First-principles data

crystal; system; theory; remark; result
dried non-crystalline SiO2 with strained, surface-exposed Si and free OH at an areal density of 1.4 nm⁻²; Cl atom (bonded to Si of the surface) of reacted Si2Cl6 (split into Cl5Si2 (on O) and Cl (on Si)), adsorbed at an areal density of 0.69/nm²; r2SCAN ΔSCF on r2SCAN+rVV10 geometries; "not checked against measurements; one small patch, and a learned potential made the glass; the surface is metastable, as it has a lower form; other products may be lower"; "Cl 2p3/2 CLS vs. Si-bonded Cl in gas-phase Si2Cl6 -0.54 eV; initial-state Cl 2p3/2 chemical shift referenced to Si-bonded Cl in the free Si2Cl6 molecule -0.13 eV; core-hole screening part of the Cl 2p3/2 CLS relative to Cl bonded to Si in an isolated Si2Cl6 molecule -0.41 eV"
gas-phase electron-impact dissociative ionization e + NiCl(NH2) → Ni(NH2)⁺ + Cl + 2e; -; CCSD(T)//ωB97X-D3(BJ); not checked against measurements; thermochemical threshold at 0 K 11.83 eV
e + TiO(OH)2 → OH + TiO(OH)+ + 2e (dissociative ionization, gas phase); -; r2SCAN-D4//ωB97X-D3(BJ); not checked against measurements; thermochemical threshold at 0 K 12.29 eV
gaseous GaBr3(PMe3)⁺; doublet, cation of: tribromo(trimethylphosphine)gallium; ωB97X-D3(BJ); -; ZPE 3.186 eV
OH-terminated m-HfO2(-111) (terminal OH: 2.3 nm⁻², bridging OH: 2.3 nm⁻²); "C atom (in C2F3O2; bonded to 3 F and C) of reacted CF3COOH (split into C2F3O2 (on Hf) and H (on O)), adsorbed at an areal density of 0.76/nm²"; r2SCAN ΔSCF on r2SCAN+rVV10 geometries; "its lab check passed, but had no case like this; other products may be lower"; C 1s XPS peak position on a binding-energy scale zeroed at the adsorbate-free surface's vacuum level and calibrated with one measured line 297.70 eV
amorphous In-Ga-Zn oxide (In:Ga:Zn = 5:1:6); "Zn atom (neighbours O at 1.90, 1.93 and 1.93 Å; H at 1.71 Å; nearest metal In at 2.95 Å; 1.71 Å from the defect) at an O vacancy holding one H (charge -1; as H on metal; the missing O was bonded to 2 In and 2 Zn; nearest metals Zn at 1.9 Å, In at 2.1 Å, In at 2.1 Å, Zn at 2.5 Å and In at 3.2 Å)"; LAK on r2SCAN geometries; "such values missed their lab check; a learned potential made the glass; it may ionize in a larger cell; metals trap two of the electrons, and in HSE06 such forms are almost never as stable as charge +1"; "⁶⁷Zn quadrupolar coupling constant C_Q 19.5 MHz; EFG asymmetry parameter η 0.71"
bare Ru(0001); ordered monolayer of the thiol C7H8S (R-SH → RS* + ½ H2, R = benzyl); r2SCAN+rVV10 on rev-vdW-DF2 geometries; "not checked against measurements; a small difference, which magnifies errors"; "ΔE per added molecule (3.17 → 3.97 molecules/nm², ΔE < 0 favorable) -2.4 eV; ΔE per added molecule (3.97 → 4.54 molecules/nm², ΔE < 0 favorable) -1.7 eV"
nitrogen in-diffusion at Mo(110); 1.8 nitrogen atoms nm⁻², surface to subsurface (depth ≤ 2.15 Å), most stable site in each region; r2SCAN+rVV10 + harmonic transition-state theory on rescaled rev-vdW-DF2 geometries and vibrations; -; "log10 k (k in s⁻¹) at 200 °C -10.0; log10 k (k in s⁻¹) at 300 °C -6.0; log10 k (k in s⁻¹) at 400 °C -3.2"
bare monoclinic ZrO2(-111); C atom (bonded to 2 C and N) of intact adsorbed aniline, coverage 0.75 per nm²; PBEsol ΔSCF on r2SCAN+rVV10 geometries; not checked against measurements; C 1s core-level shift (CLS) referenced to C bonded to N and 2 C atoms in gas-phase PhNH2 -0.15 eV
clean W(110); "reaction Hf(NEtMe)4 → Hf(NEtMe)3* + NEtMe* (Hf(NEtMe)4 = tetrakis(ethylmethylamido)hafnium) at a full inhibitor layer of bis(dimethylamino)dimethylsilane (bound by SiMe2(NMe2)2 → SiC4H12N* + C2H6N*; 1.3 per nm²), 1.48 nm² supercell"; r2SCAN+rVV10; "not checked against measurements; the inhibitors move aside, over an unknown barrier"; reaction energy before product desorption, relative to the separated reactants 1.15 eV
Ge(110), with one H on each top Ge atom; etch step (*Ge)(*GeH)2GeH + HF(g) + H2O(g) → (*Ge)(*GeH)2GeF + H2(g) + H2O(g) (HF replacing H, with H2O as the proton's relay), 1.36 nm² cell; HSE06-D3(BJ)//r2SCAN+rVV10 with a CCSD(T) cluster correction; not checked against measurements; "total binding energy of the two coadsorbed reactants relative to the free molecules and surface (negative if bound) -0.58 eV; ΔE_rxn with reactants and products at infinite separation -0.25 eV; ΔE (separated reactants → adsorbed products) -0.58 eV; ΔE for desorbing both volatile reaction products 0.34 eV"
Co substituting for Si at the coincidence interface of B20 CoSi(001) with TiN(001); 1 antisite/0.77 nm², 4:9 surface-cell match, twist angle 0°, strain in TiN of -2.4% and -2.4%; r2SCAN meta-GGA; "this method missed its lab check; an idealized interface, with no sites tried inside the TiN; the host has moments that may be an artifact; the interface was relaxed in a higher electronic state; may not be fully relaxed"; "Rice–Wang ΔW per antisite atom segregated to the CoSi fracture surface (negative if embrittling) 0.75 eV; work-of-separation change per unit area with the antisite atom on the CoSi fracture surface 0.16 J/m²"
clean Si(001)-(2×1) under −1.5% biaxial strain; reaction S (adatom) + Si (top layer) → S (top layer) + Si (adatom) (an adatom's exchange into the top layer), 2.29 nm² surface cell; transition-state theory on HSE06-D3(BJ)//r2SCAN+rVV10; "not checked against measurements; a bare dimer is flat rather than buckled in some state"; "log10 of the rate coefficient for crossing the barrier, in s⁻¹, at 400 °C 1.5; log10 of the rate coefficient for crossing the barrier, in s⁻¹, at 600 °C 4.1; log10 of the rate coefficient for crossing the barrier, in s⁻¹, at 800 °C 5.8; log10 of the rate coefficient for crossing the barrier, in s⁻¹, at 1000 °C 6.9"
TiI4/Si(100)-(2×1)-Cl (one Cl bonded to each dimer atom); coverage 0.85 per nm², reacted: split into TiClI3 (with Cl from the surface, unbound) and I (on Si), 1 I-Ti bond opened; ωB97M-V//r2SCAN+rVV10; "not checked against measurements; other products may be lower"; energy change on reactive adsorption of the gas-phase molecule (negative if exothermic) -0.69 eV
surface reaction SiCl4(a) → SiCl3(a) + Cl(a) on the Si termination of TiSi(210) (unit cell axes b < c < a); -; rev-vdW-DF2; not checked against measurements; energy change of the surface reaction, each species adsorbed on its own -1.75 eV
SiPh(OMe)3 adsorbed on Si0.5Ge0.5(100)-(2×1), with one H on each dimer atom; coverage 0.41 × 10¹⁴ cm⁻², molecular state; r2SCAN+rVV10; "not checked against measurements; one random arrangement of the alloy"; ΔE_ads (negative means binding) -0.54 eV